Computed values

1. LiCaPO4 (lithium calcium phosphate) (space group P31c, no. 159), (10-11)-oriented surface, alternative termination: DFT (PBEsol) (remark: may be polar) surface energy 0.82 J/m²
2. TiW7C (space group P4/mmm): DFT (r2SCAN) formation energy -0.14 eV per atom
3. Ba2BiCdO6 (space group I4/m): r2SCAN, from the Fermi surface mean plasma frequency 2.52 eV
4. Sr2LuTaN4 (space group P2/c, no. 13): hybrid DFT (HSE06) theoretical least direct gap 1.78 eV, density 8.43 g/cm³, energy above competing phases 129 meV/atom
5. CaNd3Sc4Te8 (space group R-3m): r2SCAN, for the best-conducting or the mean polarisation (remark: above a zero of ε1 at 1.96 eV that is too damped to count) energy of the lowest plasmon for the best-conducting or the mean polarisation 15.71 eV
6. CaPt2SnO6 (space group P2/m, no. 10), temperature: 300: hybrid DFT (HSE06) lattice thermal conductivity along c at 300 K by the Boltzmann equation in HSE06 27.92 W/(m K)
7. AlVO4 (aluminum vanadate) (space group Cmcm, no. 63): DFT (r2SCAN) formation energy -2.85 eV per atom
8. zircon-type LuVO4 (space group I41/amd), temperature: 300: hybrid DFT (HSE06) lattice thermal conductivity along c at 300 K by the Boltzmann equation in HSE06 7.22 W/(m K) [experiment: thermal conductivity 8 W/(m K) (single crystal, along c, undoped, approximate literature average)]
9. Pb2TiO4 (space group P42/mbc, no. 135), (110)-oriented surface: DFT (r2SCAN) ionization potential 4.61 eV
10. CsAuP (space group Cmce): r2SCAN+rVV10 net magnetic moment 0.00 μB per atom
11. Mg4Te3Br2 (space group I-4m2, no. 119): hybrid DFT (HSE06) theoretical least direct gap 3.33 eV
12. ordered Mg0.5Cd0.5In (space group I4/mmm, no. 139): r2SCAN+rVV10 spin polarisation of the current, negative for the minority spin 0.00 %, root-mean-square Fermi velocity 14.05 10⁵ m/s, lowest plasma frequency of any direction 8.43 eV, resistivity times mean free path 8.4 10⁻¹⁶ Ω m², resistivity times mean free path, along the best axis 7.8 10⁻¹⁶ Ω m², resistivity times mean free path, along the worst axis 10.0 10⁻¹⁶ Ω m²
13. K2Ba2Mg7Ga4F24 (space group Fd-3m, no. 227): a learned potential, at 300 K with vibrations, on a structure that the potential relaxed and DFT didn't volume at 300 K with vibrations by a learned potential 13.64 Å³ per atom
14. TlSe-type InGaSe2 (space group I4/mcm), no spin: DFT (r2SCAN) formation energy -0.63 eV per atom
15. Ta2Te3 (space group C2/m, no. 12): DFT (r2SCAN) root-mean-square Fermi velocity 2.61 10⁵ m/s, plasma frequency along a 1.63 eV, plasma frequency along b 2.06 eV, plasma frequency along c 1.68 eV, ratio of the highest to the middle plasma frequency in r2SCAN 1.2
16. BeCO3 (beryllium carbonate) (space group R-3c, no. 167): DFT (r2SCAN) formation energy -1.79 eV per atom [experiment: BeCO3 (phase not stated): formation enthalpy -245 kcal/mol, or -2.12 eV/atom (298.15 K)]